Simulation summary

formula & system & theory & remark & result \\
\hline
hydrogen-covered silicon (001) 2×1 surface & reaction SiH3(g) + H* → SiH4(g) (abstraction by a radical) at a surface Ge atom next to Ge, surface cell area 2.36 nm² & HSE06-D3(BJ)//r²SCAN+rVV10 & r2SCAN+rVV10 missed its lab check on barriers & barrier height referenced to the adsorbed state 0.22 eV; transition-state energy relative to the separated reactants -0.12 eV; barrier for the back reaction of the adsorbed products 1.02 eV; energetic span of the reaction path, desorption included (largest rise from any state to a later one) 0.33 eV \\
amorphous Al2O3 surface with an OH density of 7.2 nm⁻² & reaction O-H* + WOCl4 → O-WOCl3* + HCl, 1.11 nm² surface unit cell & r²SCAN+rVV10 & this method missed its lab check on barriers; a higher saddle may lie on the way; includes a surface proton's move; one patch of a glass that a learned potential made; other bonds change too; the slab has a lower form & surface reaction barrier starting from the adsorbed state 0.41 eV \\
Ge(111) with each top-layer Ge atom bearing one H & reaction Ge-H* + SiMe3(NMe2) → Ge-SiMe3* + HNMe2 (ligand exchange on a hydrogen-ended surface), surface cell area 1.25 nm² & ωB97M-V//r²SCAN+rVV10 & not checked against measurements & barrier height referenced to the adsorbed state 1.17 eV; transition-state energy relative to the separated reactants 0.70 eV; barrier for the back reaction of the adsorbed products 1.12 eV; energetic span of the reaction path, desorption included (largest rise from any state to a later one) 1.17 eV \\
amorphous SiO2 with 4.1 OH per nm², carrying the product of O-H* + Mo(C6H6)2 → O-Mo(C6H6)(C6H6·H)* & reaction Mo(C6H6)(C6H6·H)* + H2 → Mo(C6H6·H)(H2)* + C6H6 (with further changes of bonds, with the co-reactant's H-H bond parted), 1.45 nm² surface unit cell & r²SCAN+rVV10 & not checked against measurements; a lower path may exist; from a constrained structure, not a true saddle; one patch of a glass that a learned potential made; the precursor's own reaction is doubtful; the slab has a lower form & surface reaction barrier starting from the adsorbed state 1.15 eV; transition-state energy relative to the separated reactants 1.06 eV \\
amorphous Si3N4 with 4.3 NH2 and 4.3 NH per 100 Å² of surface & reaction N-H* + SiH3Me → N-SiH2Me* + H2 (SiH3Me = methylsilane), 1.16 nm² surface unit cell & ωB97M-V//r²SCAN+rVV10 & r2SCAN+rVV10 missed its lab check on barriers; its edge-sharing tetrahedra may be unusually reactive; one patch of a glass that a learned potential made; the slab has a lower form & surface reaction barrier starting from the adsorbed state 1.66 eV; transition-state energy relative to the separated reactants 1.19 eV \\
otherwise H-covered Si(001)-2×1 & reaction CH3* + H* → CH4(g) (recombinative desorption) at the two atoms of one dimer (Si-CH3 and Si-H), 2.36 nm² cell & HSE06-D3(BJ)//r²SCAN+rVV10 with a CCSD(T) cluster correction & r2SCAN+rVV10 missed its lab check on barriers & forward activation energy 3.15 eV; barrier for the back reaction of the adsorbed products 1.34 eV \\
clean TiN(100) & reaction [C6H13S]* + MoCl5 → Cl* + [C6H13S]MoCl4 at a full inhibitor layer of hexanethiol (bound by HexSH → C6H13S* + ½ H2; 5.6 per nm²), 1.78 nm² surface unit cell & r²SCAN+rVV10 & not checked against measurements; a higher saddle may lie on the way; from a constrained structure, not a true saddle; the adsorbed precursor is ionized, so this holds only at about one per cell & surface reaction barrier starting from the adsorbed state 2.08 eV \\
Mo(110), with half a layer of O in threefold hollows (2×1) & reaction H2 → H* + H* (dissociative adsorption), 1.12 nm² cell & RPBE//r²SCAN+rVV10 & r2SCAN+rVV10 missed its lab check on barriers & barrier height referenced to the adsorbed state 0.05 eV; transition-state energy relative to the separated reactants 0.27 eV; reverse barrier height Eb,rev 0.75 eV; energetic span δE, max(Ej − Ei) with state j after state i 0.27 eV \\